Calculated properties

transition-state theory on optB88-vdW//r2SCAN+rVV10 run on TiN (100), bare, MoOCl4 adsorbed on a full inhibitor layer of butylphosphonic acid (bound by BuPO3H2 → PC4H10O3* + ½ H2; 5.6 per nm²), 1.78 nm² supercell, gas pressure 10 Pa (remark: not checked against measurements; each molecule is taken to wait as the bound ion; the adsorbed precursor is ionized, so this holds only at about one per cell; with estimated vibrations) finished: log10 of the equilibrium fractional coverage by the intact molecule, ignoring reactions (400 °C) = -2.9
rev-vdW-DF2 run on reaction C2H6(a) → C2H5(a) + H(a) on Al-terminated γ-TiAl(110) (remark: not checked against measurements) finished: reaction energy (each species adsorbed separately) = 0.17 eV
r2SCAN+rVV10 run on AlN(10-10) fully covered with Al–NH2 and N–H groups (one adsorbate per top-layer Al or N), loss peak (mostly the scissor of NH2 bonded to Al) in the infrared difference spectrum (after less before, reacting groups only, field normal to the surface, 20 cm-1 line width) of the step N-H* + Hf(NEtMe)4 → N-Hf(NEtMe)3* + HNEtMe, cell area 0.9 nm² (remark: not checked against measurements; noisy force constants; the product may have lower forms) finished: infrared intensity lost (per cell, as that of one line of the same height) = 47 km/mol
r2SCAN + transition-state theory with r2SCAN vibrations run on W5Si3 [I4/mcm, No. 140], W_i defect (remark: this method missed its lab check on diffusion in compounds; its lowest form is W on Si's site plus Si interstitial; a lower path may exist) finished: log10 of the defect's own diffusion coefficient in cm²/s at 300 °C (in the basal plane) = -20.3
DLPNO-CCSD(T)/CBS//B3LYP-D4 plus ωB97M-V/SMD solvation run on reaction of H2O with Si(OH)(NHSiH3)3 in water to give SiH3(NH2) and Si(OH)2(NHSiH3)2, 1 M undissociated species in pure water, implicit solvent only (remark: checked against only a few measurements) finished: Gibbs energy of reaction at 25 °C = -36.4 kJ/mol
r2SCAN+rVV10 run on SiO2 glass of ordinary density modelled by the bond-switching method, one CO2 molecule (remark: not checked against measurements; the glass is a bond-switching model) finished: barrier to permeation (highest point of the easiest path through the glass, relative to the free gas, median over 5 cells) = 0.54 eV, barrier to permeation with zero-point energy (highest point of the easiest path through the glass, relative to the free gas, median over 5 cells) = 0.59 eV, barrier to diffusion (highest point of the easiest path through the glass, relative to the lowest site, median over 5 cells) = 1.11 eV, barrier to diffusion with zero-point energy (highest point of the easiest path through the glass, relative to the lowest site, median over 5 cells) = 1.13 eV
scalar-relativistic r2SCAN run on Y + Hg system (two neutral atoms in free space), lowest electronic state found, unrestricted calculation finished: net number of unpaired spins (0.8 Å apart) = 1, net number of unpaired spins (0.9 Å apart) = 1, net number of unpaired spins (1 Å apart) = 1, net number of unpaired spins (1.1 Å apart) = 1, net number of unpaired spins (1.2 Å apart) = 3, net number of unpaired spins (1.3 Å apart) = 3
HSE06 on r2SCAN geometries run on a-InGaZnO (In:Ga:Zn = 5:1:6), O atom (bonded to 1 In, 1 Ga and 1 Zn at 1.80 to 2.11 Å), defect-free quenched configuration #4 (remark: such values missed their lab check; a learned potential made the glass) finished: quadrupole coupling C_Q of ¹⁷O = 4.39 MHz
transition-state theory on r2SCAN+rVV10 run on bare Mo(110) surface, reaction MoOCl4 → MoOCl3* + Cl* at a full inhibitor layer of (dimethylamino)trimethylsilane (bound by SiMe3(NMe2) → SiC5H14N* + ½ H2; 2.0 per nm²), 1.54 nm² supercell, gas pressure 10 Pa (remark: not checked against measurements; an upper limit; the inhibitors move aside, over an unknown barrier; with estimated vibrations) finished: log10 of the net rate per site in s⁻¹, ignoring competing reactions (250 °C) = 4.2, log10 of the net rate per site in s⁻¹, ignoring competing reactions (400 °C) = 4.1, log10 of the net rate per site in s⁻¹, ignoring competing reactions (550 °C) = 4.1
rev-vdW-DF2 run on CH3C(CH2)(CH3)N(ad) → CH3C(CH2)CH3(ad) + N(ad) on β-Mo2N(001) (Mo/N-terminated) (remark: not checked against measurements) finished: reaction energy (each species adsorbed separately) = -0.37 eV
PBE0-D3(BJ) run on gas-phase reaction GeMe3(hmds) → GeMe3 + hmds, hmds: bis(trimethylsilyl)amido finished: Ge-N distance to the leaving ligand in the reactant = 1.870 Å, total Wiberg-Mayer bond order to the leaving ligand = 0.82, relaxed force constant of the bond that breaks = 283 N/m, Bader charge on the leaving ligand in the reactant = -0.57 e, electronic dissociation energy to unrelaxed fragments = 401 kJ/mol
one-shot HSE06 on r2SCAN+rVV10 orbitals and geometries run on unsupported (11-20) slab of corundum-type α-Al2O3 (space group R-3c) containing 6 cation layers, indexed in a 4.8 × 4.8 × 13.0 Å basis, double-sided HCl adsorption, 2 per side per 36 Å² cell (remark: not checked against measurements) finished: surface energy (mean of both faces, relative to the crystal and free HCl at 0 K) = 0.63 J/m², energy relative to the bulk α (corundum, R-3c) phase and free HCl at 0 K = 116.1 meV per cation, energy change from the bare film (per HCl taken up, negative if favorable) = -1.663 eV
r2SCAN with HSE06 band edges run on Dy2O3 [Ia-3, No. 206], N_O defect (remark: this method missed its lab check on levels) finished: zero phonon line (electron capture at charge 0) = 3.01 eV, relaxation energy (electron capture at charge 0) = 0.91 eV, mean phonon energy (electron capture at charge 0) = 48 meV, lower bound on the Huang Rhys factor (electron capture at charge 0) = 18.9, classical barrier to nonradiative capture (electron capture at charge 0) = 1.20 eV, emission width at 300 K (electron capture at charge 0) = 0.58 eV
a collision-limit estimate on PBE0-D3(BJ) run on gas-phase reaction SnHI3 → SnI3 + H (remark: not checked against measurements) finished: log10 of an upper bound on the high-pressure rate constant in s⁻¹ (200 °C) = -10.7, log10 of an upper bound on the high-pressure rate constant in s⁻¹ (300 °C) = -5.9, log10 of an upper bound on the high-pressure rate constant in s⁻¹ (400 °C) = -2.6
DFT (PBEsol) run on 3-atom Au cluster on a single sheet of h-BN, no reaction with the surface (remark: the same calculation in r2SCAN+rVV10 missed its lab check; the flat form may be barely stable, or a saddle; the flat form isn't level) finished: energy of the heaped or upright form less the flat-lying form = -0.50 eV
r2SCAN ΔSCF on r2SCAN+rVV10 geometries run on amorphous HfO2 with 6.7 OH per nm², C atom (bonded to 3 H and C; the higher in binding energy of 2 such) of intact adsorbed iPrOH, coverage 0.84 per nm² (remark: its lab check passed, but had no case like this; one small patch, and a learned potential made the glass) finished: core-level C 1s binding energy (from the vacuum level of the adsorbate-free surface, calibrated to one measured line) = 289.88 eV
harmonic transition-state theory on rev-vdW-DF2 run on *CH3C(O)O → *CH2C(O)O + *H over Cu(111) (remark: this method missed its lab check on barriers) finished: log10 of the forward rate constant in s⁻¹ (200 °C) = -6.0, log10 of the forward rate constant in s⁻¹ (300 °C) = -2.9, log10 of the forward rate constant in s⁻¹ (400 °C) = -0.6, log10 of the backward rate constant in s⁻¹ (300 °C, per site at unit coverages) = 7.5
rev-vdW-DF2 on r2SCAN+rVV10 geometries run on one Ir atom on free-standing monolayer 1T-PtSe2 with one Pt vacancy (remark: not checked against measurements; a trap on the path costs more to leave; from below, a trap on the path costs more to leave; the highest hop lies on one face, not in the crossing; leaving the opening costs more) finished: barrier to pass through the sheet from where it lands (from above) = 0.06 eV, barrier to pass through the sheet from where it lands (from below) = 1.56 eV
ωB97M-V/SMD//B3LYP-D4 run on Si-O bond breaking by OH⁻ in the water-solvated Si(CH3)2F-OSiH3 cluster model of a low-permittivity organosilicate, 3 additional explicit water molecules, 1 M etchant, associative mechanism (remark: this method missed its lab check) finished: electronic energy of the reactant complex relative to the separated reactants = -24.0 kJ/mol, electronic energy of the first transition state relative to the separated reactants (Si-O forms) = -17.2 kJ/mol, electronic energy of the intermediate relative to the separated reactants (adduct) = -62.0 kJ/mol, electronic energy of the second transition state relative to the separated reactants (Si-O breaks) = -49.3 kJ/mol, electronic energy of the product complex relative to the separated reactants = -69.9 kJ/mol
r2SCAN ΔSCF on r2SCAN+rVV10 geometries run on bare C54-TiSi2(001), P atom (in PH2; bonded to 2 H, and to Si and Ti of the surface) of reacted PH3 (split into PH2 (on Si and Ti) and H (on Si and Ti)), coverage 0.64 per nm² (remark: its lab check passed, but had no case like this; the thin slab distorts; the surface is metastable, as it has a lower form; other products may be lower) finished: core-level P 2p3/2 binding energy (from the Fermi level, calibrated to one measured line) = 129.81 eV
optB88-vdW//r2SCAN+rVV10 run on bare Ru(0001) surface, reaction HfCl4 → HfCl3* + Cl* at a full inhibitor layer of trimethoxy(propyl)silane (bound by Si(nPr)(OMe)3 → SiC6H15O3* + ½ H2; 1.9 per nm²), less one molecule per cell,, 1.57 nm² supercell (remark: not checked against measurements) finished: transition-state energy (relative to the separated reactants) = -2.50 eV, activation barrier (from the adsorbed state) = 0.33 eV, shift of the transition-state energy by the inhibitor (inhibited less uninhibited surface, each at its best site) = -0.26 eV, reaction energy (from the separated reactants to the adsorbed products) = -2.54 eV
DFT (PBEsol) run on (Al, Ta) co-doped rutile TiO2 with 1 Al and 1 Ta on Ti sites in 8 formula units, (101) film commensurately strained to a IrO2 substrate, minimum-energy configuration among those examined, P1, ideal rutile crystal axes, single domain, 0 K, all strains held constant (remark: the same calculation in r2SCAN+rVV10 missed its lab check; for one orientation of the dopants; undoped rutile TiO2 comes out much too soft) finished: permittivity between fields of ±1 MV/cm (normal to the film) = 125, polarization induced by 1 MV/cm (normal to the film, in the stiffer sense) = 10.09 μC/cm², energy density stored at 1 MV/cm (normal to the film, in the stiffer sense) = 4.83 J/cm³
harmonic transition-state theory on r2SCAN+rVV10//rev-vdW-DF2 run on surface decomposition of W(CH3)6* to W(CH2)(CH3)5* + H* on the Si termination of tetragonal-phase WSi2(112) (remark: the same calculation in rev-vdW-DF2 missed its lab check on barriers; only an estimate, as no saddle converged) finished: log10 of the forward rate constant in s⁻¹ (200 °C) = 6.5, log10 of the forward rate constant in s⁻¹ (300 °C) = 7.4, log10 of the forward rate constant in s⁻¹ (400 °C) = 8.0, log10 of the backward rate constant in s⁻¹ (300 °C, per site at unit coverages) = -3.6, log10 of the reaction probability per collision from the gas (300 °C) = -4.3
r2SCAN on r2SCAN+rVV10 geometries run on clean RuAl(110) slab, N atom (bonded to 2 C and Si, and to Ru of the surface; one of 2 alike) of intact adsorbed SiH(NMe2)3, 1.00 nm⁻² coverage (remark: at best metastable, as a reacted form is lower; the hole is probably overscreened in this small cell) finished: Bader charge of N (with the core hole, counting its charge) = -1.31 e, adsorbate's gain of Bader electrons with the core hole (which overstates the charge transfer) = 0.44
PBEsol (partly with r2SCAN force constants) + T-matrix and Boltzmann transport run on ZB GaAs, Ca_Ga defect, q = -1, without phonon-carrier scattering (remark: the same calculation in r2SCAN missed its lab check on dopants that give free carriers; the defect's scattering is probably a little low; from a small supercell, whose images affect the defect strongly) finished: threshold defect concentration (lowering the lattice thermal conductivity at 300 K by 10%) = 3.3e+18 cm⁻³, threshold defect concentration (lowering the lattice thermal conductivity at 300 K by 50%) = 8.4e+19 cm⁻³
rev-vdW-DF2 run on gallium atom replacing indium in a free-standing InSe monolayer (remark: such values missed their lab check) finished: transition level above valence band (+2/+1) = -1.11 eV, transition level below conduction band (+2/+1) = 2.57 eV, transition level relative to the vacuum level (+2/+1) = -7.27 eV, transition level above valence band (+1/0) = -0.27 eV, transition level below conduction band (+1/0) = 1.73 eV, transition level relative to the vacuum level (+1/0) = -6.43 eV
LAK on r2SCAN geometries run on a-InGaZnO (In:Ga:Zn = 3:1:2), H atom (neighbours Zn at 1.68 Å (which has 3 O), In at 1.84 Å (4 O); nearest O at 2.64 and 2.68 Å) at an O vacancy holding one H (charge +1; as H on metal; the missing O was bonded to 3 In and 1 Zn; nearest metals Zn at 1.7 Å, In at 2.2 Å, In at 2.5 Å, In at 2.6 Å and In at 3.4 Å) (remark: such values missed their lab check, which had only other elements; a learned potential made the glass; includes a lasting rearrangement of the glass) finished: quadrupole coupling C_Q of ²H = 0.059 MHz, field-gradient asymmetry η = 0.53
HISS run on N occupying the oxygen site in a-InGaZnO4 cooled from the melt at 3 K/ps, O site, d(Ga–O) = 1.84, 1.86 Å and d(In–O) = 2.20 Å in the defect-free cell (remark: a learned potential made the glass; not checked against measurements, and a related check on crystals missed; a single hole may be bound too weakly; one site in one model; includes a lasting rearrangement of the glass) finished: transition level below conduction band (+1/0) = 1.97 eV, transition level above valence band (+1/0) = 1.69 eV
ωB97M-V without VV10//ωB97X-D3(BJ) run on gaseous P(vinyl)3, name: trivinylphosphine finished: dipole moment = 0.99 D
r2SCAN+rVV10 run on one Re atom on suspended single-layer 1H-MoS2 with a vacancy cluster of one Mo plus its six nearest-neighbour S atoms (remark: this method missed its lab check; includes a lasting relaxation of the sheet; the empty opening is metastable; a second code binds it more weakly) finished: energy relative to the free atom (at the transition state for passing through) = -7.40 eV
transition-state theory on rev-vdW-DF2//r2SCAN+rVV10 run on non-crystalline Si3N4 with 4.3 surface NH2 and 4.3 surface NH per square nanometer, MoF6 adsorbed on a full inhibitor layer of acetic acid (bound by AcOH + NH2* → C2H3O2* + NH3; 4.3 per nm²), less one molecule per cell,, 1.16 nm² supercell, gas pressure 10 Pa (remark: not checked against measurements; one patch of a glass that a learned potential made; the slab has a lower form; with estimated vibrations) finished: log10 of the equilibrium fractional coverage by the intact molecule, ignoring reactions (400 °C) = -9.3
RPBE//rev-vdW-DF2 run on the reaction CH2CH* → CH2* + CH* on Al-terminated Al3Ta(110) (remark: not checked against measurements) finished: reaction energy (each species adsorbed separately) = 0.25 eV